Mn2Al3 intermetallic (space group P4132, no. 213)
functional: PBEsol+DMFT at 600 K with a fixed double counting, paramagnetic
DMFT gap in the paramagnetic phase: 0.0 eV
m*/m_band (DMFT): 1.94
DMFT-calculated electronic heat capacity coefficient per f.u.: 11.8 mJ/(mol K²)
largest DMFT instantaneous on-site magnetic moment (z component): 2.28 Bohr magnetons
maximum persistent local magnetic moment along one axis in the paramagnetic state (DMFT): 1.00 Bohr magnetons
expt.: Mn2Al3 (phase not stated): band gap = 0 eV (metallic, no gap)

Mn5Co2 intermetallic (space group R-3m, no. 166)
functional: r²SCAN
maximum local magnetic moment: 3.48 Bohr magnetons
μ_0M: 0.00 T
absolute value of the spin polarization at E_F: 0.00 %

Cs2Li3GaO4 (cesium lithium gallium oxide) (space group Ibam, no. 72)
functional: the RPA on the volume (on r²SCAN's orbitals)
volume in the random-phase approximation: 14.79 A^3/atom

Na3AlAs2 (sodium aluminum arsenide) (space group Ibam, no. 72)
functional: the RPA on formation and cohesion (on r²SCAN's orbitals)
remark: from grey As
compound formation energy from RPA total energies: -0.67 eV per atom

SrZn2 intermetallic (space group Imma, no. 74)
functional: r²SCAN
compression modulus: 40 GPa

TaNi2Te2 (tantalum nickel telluride) (space group Pnma, no. 62)
functional: r²SCAN+rVV10
shear modulus G: 28 GPa
E-modulus: 72 GPa

NaCaSiO3(OH) (space group P21, no. 4)
functional: r²SCAN+rVV10
net magnetic moment μ: 0.00 μB per atom

FeN (iron nitride) (space group F-43m, no. 216)
functional: the RPA on formation and cohesion (on r²SCAN's orbitals)
RPA cohesive energy: 4.51 eV per atom
compound formation energy from RPA total energies: -0.013 eV per atom

Ti6Fe7Al17 (space group Fm-3m)
functional: r²SCAN
maximum local magnetic moment: 2.19 Bohr magnetons
μ_0M: 0.05 T
absolute value of the spin polarization at E_F: 24 %
E(lowest non-FM order) − E(FM): -110.1 meV per magnetic atom

RbCaI3 (rubidium calcium iodide) (space group Pnma, no. 62)
functional: r²SCAN
theoretical energy gap: 4.02 eV

Y3Pt intermetallic (space group Pnma, no. 62), (021) face
functional: r²SCAN
work function φ: 3.22 eV

Sr4NiRe2O12 (strontium nickel rhenium oxide) (space group R-3m, no. 166)
functional: r²SCAN
mass per unit volume: 6.88 g cm⁻³
formation energy with respect to competing phases: -8 meV per atom
cohesive energy: 5.67 eV per atom

Al2IrO6 (aluminum iridium oxide) (space group P321, no. 150)
functional: r²SCAN
average volume per atom: 9.4 A^3/atom

TlYS2 (space group R-3m)
functional: derived from the RPA on the volume (on r²SCAN's orbitals)
theoretical density from the RPA equilibrium volume: 5.77 g cm⁻³

Te (space group I422, no. 97)
functional: r²SCAN+rVV10
net magnetic moment μ: 0.00 μB per atom

MgBeSe2 (magnesium beryllium selenide) (space group I-42d, no. 122)
functional: r²SCAN
average volume per atom: 21.3 A^3/atom